Simulation summary

[GGA-PBEsol] PbCdSnH2 (P3m1) (remark: without LO-TO splitting): top zone-centre optical mode = 1391 1/cm
[PBE+D3] InGa3As4 (P-43m) (remark: doubtful; without LO-TO splitting): top zone-centre optical mode = 240 1/cm
[GGA-PBEsol] TiSiC2 (P3m1) (remark: without LO-TO splitting): top zone-centre optical mode = 804 1/cm
[GGA-PBE] rhombohedral ScGaO3 (No. 155), biaxially strained by +2.4% in the (0001) plane (remark: without LO-TO splitting): top zone-centre optical mode = 596 1/cm